Calculated properties

When LiFe$_{6}$Si$_{4}$ [R-3m] is calculated with LAK, the magnetic moment is 1.23 Bohr magnetons per atom.